Simulation summary

Compound	Space group	System	Theory	Remark	Result
a single Na adatom on monolayer MoSe2	-	-	PBEsol	the same calculation in r2SCAN+rVV10 missed its lab check on barriers	E_d (hopping, easiest direction) 0.071 eV
adsorbed Au monomer on compressively strained Ti(0001) (1.5%, biaxial)	-	-	transition-state theory on PBEsol	not checked against measurements; the program warned about an electronic state; only a scale, as the barrier is under 3 kT	jump rate per path along the easiest diffusion direction at 250 °C 1.7e+11 s⁻¹; jump rate per path along the easiest diffusion direction at 400 °C 2.9e+11 s⁻¹
amorphous ternary oxide containing indium and zinc in a mole ratio of 1 to 1	-	Zn atom (bonded to 4 O at 1.88 to 2.10 Å), defect-free, quenched sample 7	r²SCAN	such values missed their lab check; a learned potential made the glass	⁶⁷Zn NMR quadrupolar coupling parameter C_Q -21.9 MHz; electric-field-gradient (EFG) asymmetry η 0.27
OH overlayer on the Al/Cu-terminated η2-CuAl(001) surface, indexed with b < c < a	-	1.23 nm² cell	optB88-vdW//rev-vdW-DF2	not checked against measurements; the surface itself rearranges	average formation energy per adsorbate at a coverage of 4.1 nm⁻², relative to gas-phase H2O and H2 -1.67 eV; average formation energy per adsorbate at a coverage of 6.5 nm⁻², relative to gas-phase H2O and H2 -1.65 eV
Si(100)-(2×1), with one NH2 and one H on each dimer, and every NH2 on the same side of the row	-	F atom (in CHF2; bonded to C; accepting an H bond from N; one of 2 alike) of reacted CF2 (turned into CHF2 (with H from the slab, on N)), coverage 0.85 per nm²	r2SCAN on r2SCAN+rVV10 geometries	other products may be lower	Bader effective charge of fluorine in the ground state -0.67 e; Bader charge of F with the core hole (hole charge included) 0.05 e; number of electrons gained by the adsorbate on core-hole formation from Bader analysis, which overestimates the charge transfer 0.36; difference between the highest and lowest initial-state F 1s shifts of like atoms 0.11 eV
wurtzite gallium(III) nitride	No. 186	defect pair of a Ga-site vacancy and Zn incorporated on the Ga sublattice (V_Ga–Zn_Ga), net spin 0 μB at charge 0 and 1 μB at charge -1, in a metastable form at charge -1	DD-r2SCAN + one-dimensional multiphonon theory with HSE06 coupling	the same atoms are lower as another defect; other routes probably dominate; such values missed their lab check badly, and real capture can be far faster	direct multiphonon hole capture cross-section at 300 K, charge state -1 1.3e-19 cm²
the reaction SiI2OH* → SiIOH* + I* on Mo/Si-terminated tetragonal MoSi2(110)	-	-	rev-vdW-DF2	this method missed its lab check; the top lies below the separated reactants or products	activation energy from the adsorbed reactant 0.09 eV
MeSH adsorbed on bare monoclinic ZrO2(-111)	-	coverage 0.75 per nm², reacted: split into CH3S (on Zr) and H (on O), 1 S-H bond opened	rev-vdW-DF2//r2SCAN+rVV10	not checked against measurements; other products may be lower	adsorption energy with surface reaction, referenced to the gas-phase molecule (exothermic negative) -1.35 eV